First-principles data

crystal & system & method & remark & result \\
\hline
3R-Nb2CS2 & r2SCAN-optimized geometry & r2SCAN & without dispersion, so weakly bound layers or chains may lie too far apart & specific Sharvin conductance, (0001) plane 0.123 ×10¹⁵ S/m²; specific Sharvin conductance, (10-10) plane 0.481 ×10¹⁵ S/m²; specific Sharvin conductance, (11-20) plane 0.487 ×10¹⁵ S/m²; specific Sharvin conductance, (10-11) plane 0.480 ×10¹⁵ S/m² \\
α-cristobalite SiO2(101) with 4.9 single silanols per nm² & surface O atom (bonded to Si, and to Si of the adsorbate; 0.3 Å below the adsorbate-free surface's top heavy atom) beside the adsorbed product of the step O-SiH3* + O3 → O-SiH2(OOOH)* (earlier: SiH3(NiPr2) binds at O-H and loses NiPr2 as HNiPr2), coverage 0.61 per nm² & r2SCAN ΔSCF on r2SCAN+rVV10 geometries & its lab check passed, but had no case like this; the product may have lower forms & binding energy E_b of the oxygen 1s level with respect to the vacuum level of the surface without adsorbates (calibrated to one measured line) 538.08 eV; XPS chemical shift of O 1s from the substrate component 0.11 eV; initial-state part of BE(O 1s) − BE(substrate O 1s) 0.10 eV; final-state contribution to the O 1s core-level shift relative to the substrate peak 0.01 eV \\
gaseous ZnC10H20N2S4 in the saturated vapor over solid Zn2(S2CNEt2)4 & molecular solid, space group: P21/c, formula units per primitive cell: 2 & r2SCAN+rVV10//rev-vdW-DF2 & the same calculation in rev-vdW-DF2 missed its lab check on differences between like compounds; melting and decomposition are ignored & mole fraction at the temperature giving a vapor pressure of 1 Torr 1 \\
CH3CH2CH2CH3* dissociation to CH3CH2CH2CH2* + H* at the (0001) surface of cobalt & - & RPBE//rev-vdW-DF2 & not checked against measurements & reaction energy with each species adsorbed separately 0.51 eV \\